Simulation summary

Mg2CdHgTe4 [I-4] by HSE06 → calculated VBM–CBM gap 1.93 eV
Sc-Mg-Ga compound Sc3MgGa2 [#123] by r²SCAN+D3(BJ) → calculated VBM–CBM gap 0.00 eV
LiAgCdSiSe3Te [#1] by DD-r²SCANH → calculated VBM–CBM gap 2.17 eV
Ru-Ni-Al compound Ru2NiAl3 [#164], +1.5% biaxial strain in the (0001) plane by PBEsol → calculated VBM–CBM gap 0.00 eV
Rb2ZrClI3Br2 [Cm], +2% uniaxial strain along [001] by HSE06 → calculated VBM–CBM gap 2.95 eV
Mg-Sc-Ru compound MgSc3Ru2 [#123] by HISS+SOC → calculated VBM–CBM gap 0.00 eV
LuAuOSe [#67] by rMS-RPBEl → calculated VBM–CBM gap 0.42 eV
Nb-Ru-Bi compound NbRuBi [#216] by HSE06 → calculated VBM–CBM gap 1.12 eV